First-principles data

Crystal; Symmetry; System; Method; Remark; Result
CaPtGe; Imm2; (100) surface, 4.3 Å film; HSE; -; density of states within about 0.2 eV of the Fermi level 0.271 states/eV per atom
Nb8Pd; No. 69; -; GGA-PBEsol; -; elastic Debye temperature 333.4 K
La4ZnCd2HgSi4; No. 5; -; TM; doubtful: it includes the strain energy of another functional's geometry; formation energy -0.58 eV per atom
Rb2LiRhBr6; P-3m1; (10-10) surface, 18.9 Å film; TM; -; electron affinity 3.54 eV
CaNiPN (100); No. 129; 5.4 Å slab; PBEsol+DMFT; -; "largest lasting moment of a d shell in the paramagnet 0.029 μB; largest instantaneous moment of a d shell 0.729 μB; mass enhancement of the quasiparticles 1.022"
ZrS2; R-3m; sheet, 1 layer; rVV10; -; cleavage energy 0.34 J/m²
InGeS3; -; Te_S in a sheet, doped with 4.17% tellurium; HSE; doubtful; ionization energy 6.82 eV
Mg4Zn3O7; No. 146; -; GGA-PBEsol; -; "calculated widest gap near the Fermi level 2.480 eV; calculated gap between filled and empty levels 2.480 eV"
AgCu9 (100); No. 65; 5.5 Å slab; HSE; -; calculated band gap 0.00 eV
BaCaNi2Si2; No. 99; -; HSE; -; density of states within about 0.4 eV of the Fermi level 0.542 states/eV per atom
La2Pt3Ga4Al; P-4m2; Hf substituting for La, 1 in 8; r2SCAN+SOC; doubtful: it includes the strain energy of another functional's geometry; substitution energy 1.94 eV
TiVAl2; P4/mmm; Hf substituting for Ti, 1 in 9; r2SCAN+D3(BJ)-ATM; -; substitution energy 0.37 eV